First-principles data

r2SCAN predicts that orthorhombic F8HgLi2Sn (Cmmm, #65) has a valence-band separation Ev1 − Ev2 of 0.99 eV.
r2SCAN predicts that tetragonal AlCa2FO3 (P4/nmm, #129) has an elastic constant C11 of 226 GPa, an elastic constant C12 of 114 GPa, an elastic constant C13 of 78.6 GPa, an elastic constant C33 of 222 GPa, an elastic constant C44 of 60.0 GPa and an elastic constant C66 of 122 GPa.